crystal  case  functional  remark  E_seg at the most stable segregation site, relative to a substitutional site in bulk NiAl (negative if bound) [eV]
Mn substituting for Ni at the Σ5 (210)[001] symmetric tilt grain boundary in NiAl with the CsCl structure  areal solute density 1/0.73 nm⁻²  PBEsol  not checked against measurements  -0.20